First-principles data

Calculations on the (010) surface of TaNbW6 (space group Imm2) (4.5 Å film) with r2SCAN meta-GGA yield a density of states within about 0.2 eV of the Fermi level of 1.073 states/eV per atom. With SevenNet-0 (machine-learned potential), we obtain for a neutral Se-on-Pb antisite defect (SePb) (next to 6 Se) in Pb3Sn2SSe4 (space group I4/mmm, #139) (30-atom host supercell, chemical potentials taken from the elemental phases) a defect formation energy of 1.78 eV. With HSEsol, we obtain for the (001) surface of Co4GaSe8 (space group F-43m) (10.0 Å film) a density of states within about 0.2 eV of the Fermi level of 0.252 states/eV per atom. Calculations on the NbRu6Al5(001) surface (space group Immm, #71) (d_slab = 6.4 Å) with DFT (PBEsol) yield a surface energy of 2.52 J/m². With DFT (PBEsol), we obtain for a C dopant on an O site (CO) in rutile ruthenium dioxide (1-in-16 replacement) a substitution energy of 4.00 eV. Calculations on Sc6BiO12 (space group R-3) with MACE-MPA-0 (machine-learned potential) yield an energy of formation of -3.07 eV per atom. Calculations on gallium(III) selenide (space group I41md, #109) with DFT (PBEsol) yield an energy of formation of -0.55 eV per atom. In the lab, Ga2Se3 (phase not stated) shows a formation enthalpy of -406 kJ/mol (298 K, emf cell). Calculations on a neutral vacant Li site (VLi) in LiRhGa2 (space group Fm-3m, #225) (supercell of 64 atoms) with HSE06 hybrid DFT yield a density of states within about 0.4 eV of the Fermi level of 0.296 states/eV per atom. Calculations on a Fe dopant on a Ga site (FeGa) (site 2 of 2) in Sc3Ga2Al3N8 (space group P3m1, #156) (1-in-6 replacement) with r2SCAN meta-GGA yield a net spin moment of the cell of 5 μB and a largest spin moment on one atom of 3.783 μB. With r2SCAN meta-GGA, we obtain for a Sr dopant on a Ca site (SrCa) in Ca2In8Sn (space group Cmmm, #65) (1-in-6 replacement) a lattice constant a of 6.650 Å, a lattice constant b of 6.667 Å, a lattice constant c of 13.61 Å, a mean distance from the doped site to its 12 nearest neighbours of 3.383 Å and a change in volume per atom of 1.168 %. Calculations on the Ga4AlN2As3(11-20) surface (space group R3m, #160) (d_slab = 3.7 Å) with r2SCAN meta-GGA yield a calculated band gap of 2.33 eV. Calculations on In4GaAs4Sb (space group Imm2, #44) with SevenNet-l3i5 (machine-learned potential) yield a shear modulus (Hill average) of 19.90 GPa, a Young's modulus (Hill average) of 52.26 GPa, a Poisson's ratio (Hill average) of 0.313, a Vickers hardness (empirical estimate) of 3.005 GPa, a longitudinal speed of sound in a polycrystal of 3.711 km/s and a transverse speed of sound in a polycrystal of 1.937 km/s. Calculations on MgB2F8 (space group C2/m) with r2SCAN meta-GGA yield a mean electron mass of 0.64 electron masses. Calculations on Na substituting for Ge in chalcopyrite ZnGeAs2 (space group I-42d) (25% Na) with HSE06 hybrid DFT yield a calculated gap between filled and empty levels of 0.000 eV. Calculations on PbSnSeTe (space group Pmm2, #25) with DFT (PBEsol) yield an energy of formation of -0.39 eV per atom. With r²SCAN+rVV10, we obtain for the Hf2Ni2GaBi(100) surface (space group I-42d, #122) (d_slab = 8.5 Å) a surface energy of 2.08 J/m². Calculations on an Ag dopant on a Bi site (AgBi) in Ti6NbBi (space group Amm2, #38) (1-in-4 replacement) with r2SCAN meta-GGA yield a density of states within about 0.4 eV of the Fermi level of 1.187 states/eV per atom. With WC, we obtain for a neutral interstitial B atom (B_i) in Ti3Rh2In3 (space group P-62m, #189) (supercell of 24 atoms) a density of states within about 0.4 eV of the Fermi level of 0.689 states/eV per atom. With HSE06 hybrid DFT, we obtain for Zn2C2P3N (space group Cc) an energy of mixing from ZnCN2 and ZnCP2 in the I-42d structure of 15.32 meV/atom. Calculations on silicon (space group P21/m, #11) with r²SCAN+rVV10 yield a calculated widest gap near the Fermi level of 0.977 eV and a calculated gap between filled and empty levels of 0.977 eV. In experiments on Si (adamantine, Fd-3m), the band gap is 1.12 eV (300 K). Calculations on a neutral vacant Sb site (VSb) in La5Ge2Sb (space group Fmmm, #69) (32-atom host supercell, chemical potentials taken from the elemental phases) with DFT (PBEsol) yield a defect formation energy of 3.83 eV. With DFT (PBEsol), we obtain for a neutral vacant O site (VO) in K2ScRuO6 (space group Fm-3m, #225) (40-atom host supercell, chemical potentials taken from the elemental phases) (remark: doubtful) a defect formation energy of 1.71 eV. With PET-MAD-S 1.6 (machine-learned potential), we obtain for CuHg2AlS4 (space group I-4, #82) a bulk modulus of 67 GPa. With vdW-DF-C09, we obtain for the Ta3W4Mo2(0001) surface (space group P-3m1, #164) (d_slab = 16.5 Å) a surface energy of 3.93 J/m².